Within hybrid DFT (HSE06), Mo at a substitutional site (MoGe) in diamond-cubic germanium (at the measured lattice, charge 0, spin 1, about Td symmetry, nucleus: Ge with 3 Ge at 2.45 Å and 1 Mo at 2.49 Å, 2.49 Å from the atom with the most spin, mean of 4 alike) (remark: the isotropic part lacks core polarization) is found to have an isotropic ⁷³Ge hyperfine constant of 18.1 MHz and a ⁷³Ge axial hyperfine parameter b (defined by A∥ = a + 2b) of 1.20 MHz.

The recoil ejection of P from the surface of bare InP(110) (kick 50° from the outward normal at a random open azimuth to the P atom, which has 3 P-In bonds to the surface and lies 0.01 Å below the highest atom, 1.47 nm² cell at 0 K, one trajectory after a recoil of 6.967 eV) was studied in r²SCAN molecular dynamics, where its atomic-sphere-projected spin magnetic moment of the phosphorus at 12.78 fs into the trajectory equals 0.00 Bohr magnetons, its atomic-sphere-projected spin magnetic moment of the phosphorus at 24.53 fs into the trajectory equals 0.00 Bohr magnetons, its atomic-sphere-projected spin magnetic moment of the phosphorus at 37.75 fs into the trajectory equals 0.13 Bohr magnetons, its atomic-sphere-projected spin magnetic moment of the phosphorus at 50.39 fs into the trajectory equals 0.80 Bohr magnetons, its atomic-sphere-projected spin magnetic moment of the phosphorus at 67.21 fs into the trajectory equals 0.94 Bohr magnetons and its atomic-sphere-projected spin magnetic moment of the phosphorus at 92.42 fs into the trajectory equals 1.10 Bohr magnetons.

An O atom (bonded to 2 In and 2 Zn; 2.74 Å from the defect) at an O vacancy holding one H (charge +1; as H on metal; the missing O was bonded to 3 In and 1 Zn; nearest metals Zn at 2.0 Å, In at 2.3 Å, In at 2.4 Å, In at 2.8 Å and In at 2.8 Å) in In-Ga-Zn oxide (amorphous, 5:1:6 metal atomic ratio) was studied in DFT (r2SCAN) (remark: such values missed their lab check; a learned potential made the glass), where its ¹⁷O quadrupolar coupling constant C_Q equals 2.32 MHz and its asymmetry parameter of the nuclear quadrupole interaction equals 0.42.

MoBr4 adsorbed on the Mo(110) surface precovered with 10.7 × 10^14 Si atoms/cm² (surface cell area 1.12 nm²) was studied in rev-vdW-DF2, where its Bader charge on the adsorbate (net) equals -0.86 e, its change in surface work function after adsorption equals 0.30 eV and its highest harmonic vibrational frequency of the adsorbate equals 244 cm⁻¹.

Adsorbed atomic B on the (100) surface of Cu in Fm-3m (unreconstructed, with the step along [011], on the vicinal (9 -1 1) surface with terraces 11.4 Å wide, one B per 7.6 Å of step, with B at the step, bonded to 2 Cu of the step's foot and 2 Cu of the terrace) was studied in DFT (PBEsol) (remark: converged only to about 0.04 eV), where its change in work function (Φ − Φ_clean) equals 0.05 eV.

The etch step (*Si)SiCl3 + F(g) → *Si• + SiCl3F(g) (F• breaking the last Si-Si back bond; once the site has reacted with 2 Cl2) on Si(100)-(2×1), with one Cl on each dimer atom (1.18 nm² cell) was studied in r²SCAN+rVV10 (remark: includes the strain of a crowded layer), where its change in zero-point energy from the separated reactants to the separated products equals 0.06 eV.

Within HISS, Sb incorporated on the Hf sublattice (SbHf) in ordered Hf0.5Zr0.5O2 in Pc, #7 (total spin moment of 1 μB in the -2 charge state and 0 μB in the -3 charge state, with a metastable structure in the -3 charge state) (remark: one charge is never the lowest (negative U); the same atoms are lower as another defect) is found to have a mass-weighted structural difference ΔQ = (Σ m_i ΔR_i²)^½ between charge states -2 and -3 of 6.15 amu^½ Å and a ΔR_max between charge states -2 and -3 of 0.47 Å.

An Al atom (in C4H10AlO; bonded to O and C, and to 2 O of the surface) of the adsorbed product of the step O-H* + AlMe2(OiPr) → O-AlMe(OiPr)* + CH4 on hydroxylated (0001) surface of hexagonal La2O3 with 10.0 OH groups per nm² (θ = 0.83 nm⁻²) was studied in r²SCAN ΔSCF on r²SCAN+rVV10 geometries (remark: not checked against measurements; one of several forms of this termination; the surface is metastable, as it has a lower form; the product may have lower forms), where its initial-state part of the Al 2p3/2 shift (relative to Al bonded to O and 2 C in gaseous AlMe2(OiPr)) equals -1.43 eV.

The removal of one surface atom as GaF3(g) on GaN(10-10), with one F on each top Ga and one H on each top N, after replacing 1.0 N per nm² by 3 F each (0.99 nm² cell) was studied in RPBE//r²SCAN+rVV10 (remark: not checked against measurements; a rebuilt layer, which a real surface needn't reach; an upper bound), where its energy of removal at the most favourable site found, using surface ligands where any are needed equals 0.39 eV.

Within hybrid DFT (HSE06), the vacancy-N pair (VZn–NO) in InGaZnO4 (IGZO) in P2/m, #10 (cations ordered, O site, first shell of 2 Ga + 2 Zn with mean distance 2.03 Å, m_tot = 0 μB at q = -1 and 1 μB at q = -2, metastable (not lowest-energy) state at q = -1) (remark: one charge is never the lowest (negative U); a lower electronic state was found; such values missed their lab check) is found to have a luminescence band width at 0 K for capture of an electron by the defect with charge -1 of 0.46 eV.

a single Al adatom at an A-type step on Al(111) with 50% Mg in the edge row, at every other site was studied in transition-state theory on r²SCAN+rVV10 (remark: this method missed its lab check on barriers; the adatom is metastable, as it's lower once it enters or rearranges the surface; the added element's arrangement is assumed), where its Γ_hop per path on the terrace at 25 °C equals 1.1e+11 s⁻¹.

The Si-Cl pair (SiC–ClC) in 4H-silicon carbide (4H polytype, charge +2, Cs symmetry, local vibrational mode: the 2nd highest of 2, in a phonon gap) was studied in RPBE at r²SCAN's lattice (remark: its lab check passed, but had no case like this), where its harmonic frequency ω equals 675 cm⁻¹.

An O atom (bonded to 1 In and 3 Zn; 3.02 Å from the defect) at an O vacancy holding one H (charge -1; as H on metal; the missing O was bonded to 1 In, 1 Ga and 2 Zn; nearest metals In at 2.0 Å, Zn at 2.0 Å, Zn at 2.1 Å, Ga at 2.2 Å and Zn at 3.4 Å) in In-Ga-Zn oxide (amorphous, 1:1:2 metal atomic ratio) was studied in LAK on r²SCAN geometries (remark: such values missed their lab check; a learned potential made the glass; metals trap two of the electrons, and in HSE06 such forms are almost never as stable as charge +1), where its ¹⁷O quadrupolar coupling constant C_Q equals 3.82 MHz.

Zn2SnO4 (P4122) with Ta on 25% of the Sn sites (3.1×10²¹ cm⁻³) (periodic array of neutral dopants, at the undoped r2SCAN lattice, no spin-orbit coupling) was studied in DFT (r2SCAN) (remark: the same calculation in HSE06 missed its lab check; the Fermi level is uncertain), where its E_F − E_VBM equals 3.979 eV and its absorption-edge blueshift equals 1.972 eV.

A Ga atom (neighbours O at 1.82, 1.82, 1.84 and 1.93 Å; nearest metal Ga at 3.27 Å; 2.44 Å from the defect) at interstitial H (charge +1; as a hydroxyl; nearest metals Ga at 2.4 Å, Ga at 2.7 Å, Ga at 2.7 Å, Ga at 3.4 Å and In at 3.5 Å) in amorphous In-Ga-Zn oxide (In:Ga:Zn = 2:3:1) was studied in LAK on r²SCAN geometries (remark: such values missed their lab check; a learned potential made the glass), where its quadrupole interaction constant C_Q of the ⁷¹Ga nucleus equals 16.6 MHz and its asymmetry parameter of the nuclear quadrupole interaction equals 0.44.

ZnO (zinc oxide) in P63mc, #186 (WZ structure, constant hydrostatic P = 8 GPa, tension ∥ [0001], other σ_ij relaxed, σ and ε referenced to the hydrostatic state at P) was studied in DFT (r2SCAN), where its ΔV/V_0 at 1% tensile strain equals 0.2 %, its ΔV/V_0 at 2.5% tensile strain equals 0.6 %, its ΔV/V_0 at 5% tensile strain equals 1.1 %, its ΔV/V_0 at 7.5% tensile strain equals 1.7 %, its ΔV/V_0 at 10% tensile strain equals 2.3 % and its ΔV/V_0 at 12.5% tensile strain equals 2.9 %.